Simulation summary

Crystal; System; Functional; Remark; Result
structural model 2 of the SiO2 film on Si3N4; "N dangling bond (backed by two Si) (charge -1; 5.1 Å into the amorphous Si3N4 from the interface; nearest its centre are N at 0.0 Å, Si at 1.6 Å and Si at 1.6 Å) in a stack"; PBEsol on HSE06 geometries; "atoms' shifts narrowly missed their lab check; one small model of the interface"; "change in initial-state N 1s binding energy caused by the defect at one atom 0.0 Å from its centre -2.21 eV; initial-state Si 2p core-electron binding energy shift (ΔCEBE) induced by the defect on one atom lying 1.6 Å from its centre, the lower in value of 2 classes at that radius -1.20 eV; defect-induced ΔE_B(Si 2p) (initial state, one atom 1.6 Å from the defect center, higher of 2 distinct values there) -1.10 eV; initial-state contribution to the defect-induced N 1s binding-energy shift ΔE_B of an individual atom 2.7 Å from the defect center (algebraically 3rd highest of 3 distinct shifts at that distance) -0.99 eV; defect-induced ΔE_B(N 1s) (initial state, one atom 2.7 Å from the defect center, 2nd highest of 3 distinct values there) -0.75 eV; initial-state N 1s BE shift due to the defect for the atom with the highest of 3 distinct values 2.7 Å from its center -0.65 eV"
Si3N4 on polar Al0.25Ga0.75N surfaces; "N vacancy (charge +3; 1.8 Å into the amorphous Si3N4 from the interface at the N face (000-1) of Al0.25Ga0.75N; nearest its centre are Si at 2.1 Å, N at 2.7 Å and N at 2.7 Å) in a stack"; PBEsol on HSE06 geometries; "atoms' shifts narrowly missed their lab check; one small model of the interface"; "change in initial-state N 1s binding energy caused by the defect at one atom 3.1 Å from its centre 0.98 eV; change in initial-state Si 2p binding energy caused by the defect at one atom 3.1 Å from its centre 1.03 eV; initial-state contribution to the defect-induced N 1s binding-energy shift ΔE_B of an individual atom 3.2 Å from the defect center (algebraically 3rd highest of 3 distinct shifts at that distance) 0.80 eV; defect-induced ΔE_B(N 1s) (initial state, one atom 3.2 Å from the defect center, 2nd highest of 3 distinct values there) 1.29 eV; initial-state N 1s BE shift due to the defect for the atom with the highest of 3 distinct values 3.2 Å from its center 1.54 eV; change in initial-state Ga 2p binding energy caused by the defect at one atom 3.2 Å from its centre 1.09 eV"